DFT results

We ran ωB97M-V/C-PCM//B3LYP-D4 on the aqueous reaction in which H2O2 combined with HCl oxidizes the silicon–silicon bond of SiH2(OH)-SiH3 (a molecular model of silicon) (3 further explicit waters, etchant at 1 mol/L, its parts already together, multistep oxidation) (remark: this method missed its lab check) and found that its free energy of the pre-reaction complex with respect to the isolated reactants at 25 °C is 20.1 kJ mol⁻¹, its G(TS1) − G(separated reactants) for Si–O bond formation with H transfer at 25 °C is 31.7 kJ mol⁻¹, its free-energy difference at 25 °C (first intermediate, an adduct, minus separated reactants) is 27.1 kJ mol⁻¹, its ΔG(IM2) relative to isolated reactants (adduct, T = 25 °C) is 40.5 kJ mol⁻¹, its Gibbs energy of the third transition state relative to the separated reactants (2 Si-O bonds form, Si-Si breaks, O-O breaks and H transfer, 25 °C) is 91.2 kJ/mol and its relative Gibbs energy of the post-reaction complex (25 °C, separated reactants as zero) is -535.0 kJ mol⁻¹.
When HF2⁻-induced Si–Si cleavage of Si(SiH3)(OH)2-SiH3 in water (cluster model for Si) (4 further explicit waters, etchant at 1 mol/L, associative path) is calculated with ωB97M-V/SMD//B3LYP-D4 (remark: this method missed its lab check), the free energy of the pre-reaction complex with respect to the isolated reactants at 25 °C is 11.8 kJ mol⁻¹, the G(TS1) − G(separated reactants) for Si–F bond formation with H transfer at 25 °C is 39.8 kJ mol⁻¹, the free-energy difference at 25 °C (first intermediate, an adduct, minus separated reactants) is 25.4 kJ mol⁻¹, the relative Gibbs energy of TS2 (2 H transfers, 25 °C, separated reactants = 0) is 41.5 kJ mol⁻¹, the ΔG(IM2) relative to isolated reactants (adduct, T = 25 °C) is 33.9 kJ mol⁻¹ and the ΔG(TS3) vs. separated reactants, Si–Si bond breaking, T = 25 °C is 48.1 kJ mol⁻¹.
We ran LC-ωPBE-D3(BJ)/SMD//B3LYP-D4 on the reaction of F⁻ with the Si(SiH3)3–Br cluster model of halogen-etched Si that breaks the Si–Br bond in water (1 further explicit water, etchant at 1 mol/L, associative path) (remark: this method missed its lab check; with so few waters the separated reactants lie too high, so the etchant seems too reactive) and found that its free energy of the pre-reaction complex with respect to the isolated reactants at 25 °C is 29.1 kJ mol⁻¹, its relative Gibbs energy of the intermediate adduct (25 °C, separated reactants taken as zero) is -64.4 kJ mol⁻¹ and its relative Gibbs energy of the post-reaction complex (25 °C, separated reactants as zero) is -70.2 kJ mol⁻¹.
When the reaction of HF with ScF2(H2O)–NHSc(OH)2(H2O) (model compound for ScN) that cleaves the Sc–N linkage in aqueous solution (3 further explicit waters, etchant at 1 mol/L, a path on which the metal first binds the new group) is calculated with PBE0-D3(BJ)/SMD//B3LYP-D4 (remark: this method missed its lab check; includes the metal's uptake of water; the metal may hold too few waters; forms with a further bridge, which can be much lower, were left out), the free energy of the pre-reaction complex with respect to the isolated reactants at 25 °C is -79.0 kJ mol⁻¹, the Gibbs energy of activation Δ‡G for TS1 measured from the isolated reactants (formation of the Sc-F bond, 25 °C) is -55.1 kJ mol⁻¹, the intermediate free energy referenced to the free reactants (bond not yet broken, entering group other than water bonded to the metal, 25 °C) is -103.6 kJ mol⁻¹, the relative Gibbs energy of TS2 (Sc-N cleavage and H transfer, 25 °C, separated reactants = 0) is -59.7 kJ mol⁻¹ and the relative Gibbs energy of the post-reaction complex (25 °C, separated reactants as zero) is -166.0 kJ mol⁻¹.